formula	space group	system	theory	remark	result
NbOI2-type NbOCl2 monolayer	-	at -1% biaxial strain, uniform polarization reversal at fixed lattice	r2SCAN meta-GGA	not checked against measurements	barrier to ferroelectric switching 11.09 meV per 8-atom cell
a single C adatom on Ru(10-10)	-	-	RPBE	the same calculation in r2SCAN+rVV10 missed its lab check on barriers; the slab's magnetism may be an artefact	adatom migration barrier for hopping in the most favourable direction 0.684 eV
solid Bi(C15H39N4Si3) (C15H39N4Si3 has SMILES C[Si](C)(C)[N-]CCN(CC[N-][Si](C)(C)C)CC[N-][Si](C)(C)C)	-	molecular crystal, space group R-3, 2 formula units per primitive cell	r2SCAN+rVV10//rev-vdW-DF2	the same calculation in rev-vdW-DF2 missed its lab check on differences between like compounds; melting and decomposition are ignored	log10(p_vap/Pa) at 25 °C -5.4; log10(p_vap/Pa) at 100 °C -0.5; log10(p_vap/Pa) at 150 °C 1.8; log10(p_vap/Pa) at 200 °C 3.5; equilibrium sublimation temperature at p = 1 Torr 433 K
gas-phase protolysis Ti(N(CH3)2)3Cp + HCOOH → Ti(N(CH3)2)3(HCOO) + CpH	-	-	ωB97X-D3(BJ)	-	Ti–O internuclear separation for the new bond in the first-listed product 2.14 Å; Mayer bond order of the first product's new titanium–oxygen bond 0.92; Hirshfeld charge of Ti in the first product 0.50 e; H-C distance (new bond, second product) 1.11 Å; H-C Mayer BO (bond formed, product 2) 0.92
bixbyite In2O3	Ia-3	Sn on In's site next to a vacancy of In, on the In site with 6 O neighbours at a mean 2.18 Å and the In site with 6 O neighbours at a mean 2.19 Å, net spin 1 μB at charge -1 and 0 μB at charge -2, in a metastable form at charge -2	r2SCAN meta-GGA	one charge is never the lowest (negative U); such values missed their lab check	reorganization energy in charge state -1, from the optimized geometry of charge state -2 0.48 eV; electron–phonon coupling strength (Huang–Rhys factor) in charge state -1, from the geometry of charge state -2 12; effective vibrational energy ħΩ of the charge -1 state along the -1/-2 configuration coordinate 28 meV; reorganization energy in charge state -2, from the optimized geometry of charge state -1 0.68 eV; electron–phonon coupling strength (Huang–Rhys factor) in charge state -2, from the geometry of charge state -1 16; effective vibrational energy ħΩ of the charge -2 state along the -1/-2 configuration coordinate 36 meV
reaction Ru(EtCp)2* → Ru(EtCp)* + (EtCp)* on Al-terminated RuAl(100) precovered with 13.6 H per nm²	-	1.61 nm² cell	harmonic transition-state theory on RPBE//rev-vdW-DF2	any barrier to entering the layer is left out; DFT didn't follow the whole path; may be too fast, as any rise to the separated fragments isn't counted	common logarithm of the reaction probability per surface collision from the gas phase at 300 °C, layer blocking not included -18.6
gaseous CH2CHO	-	name: vinoxy radical	G0W0@ωB97X-D3(BJ)//ωB97X-D3(BJ)	not checked against measurements	BE of occupied level 7 (levels counted from the highest, degeneracies grouped) 15.9 eV; BE of occupied level 8 (levels counted from the highest, degeneracies grouped) 17.2 eV; BE of occupied level 9 (levels counted from the highest, degeneracies grouped) 19.8 eV; BE of occupied level 10 (levels counted from the highest, degeneracies grouped) 24.0 eV; BE of occupied level 11 (levels counted from the highest, degeneracies grouped) 24.8 eV; BE of occupied level 12 (levels counted from the highest, degeneracies grouped) 32.3 eV
gas-phase dissociation Mn(OH)(Me-amd) → Mn(Me-amd) + OH	-	Me-amd: N,N'-dimethylacetamidinato	r2SCAN-D4//ωB97X-D3(BJ)	not checked against measurements	bond strength (BDE, 0 K) 4.31 eV
Hf0.5Zr0.5O2 in the tetragonal P42/nmc structure with Tm replacing 6.25% of the cations, charge-balanced by vacancies on 1.56% of the O sites	-	stress-free, one quasi-random Hf15Zr15Tm2O63 cell	r2SCAN+rVV10	-	volume/cation 33.33 Å^3
a-InGaZnO4	-	Zn atom (with a share of the trapped electrons; neighbours O at 1.97 and 2.03 Å; nearest metal Zn at 2.47 Å; 1.23 Å from the defect) at an O vacancy with one H 2.7 Å away (charge -1; as H on metal; the missing O was bonded to 1 In and 2 Zn; the metals nearest to the vacant site are Zn at 1.2 Å, Zn at 1.8 Å, In at 2.3 Å, Ga at 2.9 Å and Ga at 2.9 Å)	LAK on r2SCAN geometries	such values missed their lab check; a learned potential made the glass; metals trap two of the electrons, and in HSE06 such forms are almost never as stable as charge +1	⁶⁷Zn NMR quadrupolar coupling parameter C_Q 41.6 MHz; quadrupolar asymmetry 0.15
polar orthorhombic (Pca21) Hf0.25Zr0.75O2 with Sc on 12.5% of the cation sites and compensating vacancies on 3.12% of the O sites	-	stress-free, one quasi-random Zr21Hf7Sc4O62 cell, single domain, axis 1 the long one and 3 along the polarization as counted from fluorite	HSE06 hybrid DFT	not checked against measurements; the polar phase is strongly distorted; functionals disagree widely	piezoelectric modulus d33 0.1 pm/V; thin-film piezoelectric coefficient d33,f along c, substrate-clamped -0.83 pm/V
oxygen vacancy with incorporated hydrogen near the interface between amorphous ZrO2 and the amorphous SiO2 beneath it	-	1.2 Å into the amorphous ZrO2 from interface 1	HISS	one site in one model; the defect moves or rebonds away from this site; a lower structure may be missing; the passivant doesn't stay bonded at the defect; includes a wider rearrangement of the stack; not checked against measurements	hydrogen binding energy (positive when bound, relative to the free atom) for a charge-conserving reaction at q = +2 0.85 eV
interstitial nitrogen at the (112)/[1-10] symmetric tilt boundary in θ-phase CuAl2	-	one solute atom per 0.83 nm²	r2SCAN meta-GGA	not checked against measurements; it's nearly two separate defects in one place; on the faces it's nearly two separate defects; the fracture surfaces are metastable; may depend strongly on the coverage	Rice-Wang change in work of separation per solute atom, solute left in its as-cleaved position (negative if embrittling) 0.57 eV; change in ideal work of separation per area, solute remaining where cleavage leaves it 0.11 J m⁻²; interstitial free-surface segregation energy relative to bulk CuAl2, solute left where the cleavage places it (negative when bound) 0.50 eV
Sn-O bond breaking by HCl(aq) in SnO2 modeled as a Sn(OH)2F-OSn(OH)3 cluster	-	3 further explicit waters, etchant at 1 mol/L, its parts already together, a path on which the metal first binds the new group	ωB97M-V/SMD//B3LYP-D4	this method missed its lab check; includes the metal's uptake of water; the metal may hold too few waters; forms with a further bridge, which can be much lower, were left out	electronic energy of the reactant complex relative to the isolated reactants -185.1 kJ mol⁻¹; relative electronic energy of TS1 (Sn–Cl bond forming, separated reactants = 0) -172.1 kJ mol⁻¹; electronic energy ΔE of the intact-bond intermediate with a new non-aqua ligand on the metal, measured from the isolated reactants -228.0 kJ mol⁻¹; TS2 electronic energy (Sn-O bond breaks, vs. free reactants) -178.0 kJ mol⁻¹; electronic energy of the post-reaction complex with respect to the separated reactants -195.6 kJ mol⁻¹
clean alpha-Al2O3 (1-102)	-	etch step SF4(g) → F (on 1 Al) + SF3 (on 1 O) (SF4 breaking its S-F bond), 1.22 nm² cell	r2SCAN+rVV10	-	highest occupied orbital energy of the initial slab on the absolute vacuum scale -6.57 eV; pre-reaction lowest unoccupied energy level of the slab with respect to vacuum -1.81 eV; out-of-plane dipole change per cell with the reaction products still adsorbed (relative to the surface before reaction, positive outwards) -0.27 e Å
MFM capacitor of tetragonal (P4mm) PbZr0.5Ti0.5O3 (001) with its TiN(001) top and bottom electrodes shorted	-	16 cation planes thick, ending in (Zr,Ti)O2 below and PbO above, ordered alloy, rock-salt TiN strained to fit the film, abrupt single-domain model, polarized away from the top interface, at the interface that the polarization points toward	r2SCAN+rVV10	not checked against measurements; the electrode is strained by up to 5.5%	vertical distance between the outermost film cations and the electrode's surface plane 2.12 Å; electrode rumpling (first atomic layer) 0.08 Å; net Bader charge on the half of the electrode adjacent to the interface 1.04 e/nm²; mean O Bader charge (outermost O sites of the film) -1.33 e; max. height of film O above the film's terminating cation layer -0.09 Å
amorphous In-Ga oxide (In:Ga = 1:5)	-	O atom (bonded to 4 Ga; 3.76 Å from the defect) at an O vacancy (charge 0; the missing O was bonded to 3 Ga; nearest metals Ga at 1.4 Å, Ga at 1.7 Å, Ga at 2.8 Å, Ga at 3.1 Å and Ga at 3.3 Å)	r2SCAN meta-GGA	not checked against measurements; a learned potential made the glass; includes a lasting rearrangement of the glass; with the core hole its sign may differ	initial-state chemical shift of the O 1s binding energy from its mean in the defect-free film -0.18 eV; initial-state oxygen 1s core-electron binding energy minus that of the same atom without the defect -0.14 eV
paraguanajuatite (bismuth(III) selenide)	-	substitutional manganese impurity at the bismuth site	r2SCAN+rVV10	-	number of unpaired spins in charge state +1 3; number of unpaired spins in charge state 0 4; number of unpaired spins in charge state -1 5; Mn local moment for q = +1 (PAW sphere) 3.47 Bohr magnetons; Mn local moment for q = 0 (PAW sphere) 3.99 Bohr magnetons; Mn local moment for q = -1 (PAW sphere) 4.40 Bohr magnetons
4H-silicon carbide	-	substitutional oxygen impurity at the carbon site paired with a substitutional scandium impurity at the silicon site, in its lowest form at each charge	r2SCAN meta-GGA	not checked against measurements	relaxation volume (charge state -1, electron reservoir at the VBM) 11.1 Å^3; relaxation volume in charge state -1 with the Fermi level at the conduction band minimum 10.8 Å^3; dE_f/dε_∥ ((001) biaxial strain, tension positive, charge state -1, EF = E_VBM) -178 meV/%; lowest slope of formation energy vs. tensile strain among defect orientations, uniaxial stress along [100], charge -1, Fermi level at the valence band maximum -93 meV/%; max ∂E_form/∂ε for [100] uniaxial stress, tension positive, maximum taken over orientations, charge state q = -1, εF = VBM -28 meV/%
β-gallium(III) oxide	C2/m, No. 12	substitutional magnesium impurity at the gallium site paired with a substitutional sulfur impurity at the oxygen site, charge 0, spin 1/2, on the O site with 3 Ga at a mean 1.91 Å and the Ga site with 6 O at a mean 2.00 Å, about C1 symmetry, nucleus: Ga with 3 O at 1.81 to 1.83 Å and 1 S at 2.21 Å, 2.21 Å from the atom with the most spin	HSE06 hybrid DFT	this charge is never the stable one; the isotropic part lacks core polarization	⁶⁹Ga principal hyperfine coupling constant (smallest in magnitude) -45.4 MHz; middle principal value of A(⁶⁹Ga) by magnitude -48.0 MHz; ⁶⁹Ga A-tensor eigenvalue of largest magnitude -51.9 MHz
a-SiO2 surface at a coverage of 4.1 OH/nm²	-	band of the O-H stretch of hydrogen-bonded OH bonded to Si (one mode per cell) at the reacting site before the step O-H* + (O)2MoCl3* → (O)3MoCl2* + HCl (earlier: MoCl5 binds at O-H and loses Cl as HCl, then the grafted group loses Cl as HCl to another O-H), 1.5 nm² cell	DFT (PBEsol)	not checked against measurements; one small patch, and a learned potential made the glass	IR band intensity per simulation cell (electric field along the surface normal) 45 km/mol
a shorted capacitor of polar (Pca21) Hf0.5Zr0.5O2 (001) between RuAl(110) electrodes	-	8 cation planes thick, ordered alloy, CsCl-type RuAl strained to fit the film, abrupt single-domain model, polarization counted from cubic fluorite, with 1/2 F added for each outermost cation at its top interface, polarized away from the top interface	RPBE on r2SCAN+rVV10 geometries	not checked against measurements	n-type Schottky barrier shift at the top interface with respect to the stoichiometric case -0.08 eV
otherwise H-covered diamond(110)	-	reaction PH2* → PH* + H* (decomposition of an adsorbed fragment; the group's H moves to a surface C atom that is bonded to its site) at two bonded surface atoms (C-PH2 and bare C), 1.07 nm² cell	transition-state theory on HSE06-D3(BJ)//r2SCAN+rVV10 with a ωB97M-V cluster correction	r2SCAN+rVV10 missed its lab check on barriers	log₁₀(k/s⁻¹) for barrier crossing at 700 °C 8.9; log₁₀(k/s⁻¹) for barrier crossing at 900 °C 9.6; log₁₀(k/s⁻¹) for barrier crossing at 1100 °C 10.1
gaseous GaMe2(iPr)	-	name: isopropyldimethylgallium	binary-encounter-Bethe (BEB) theory on G0W0 levels//ωB97X-D3(BJ)	not checked against measurements	electron energy at the ionization cross section maximum 72 eV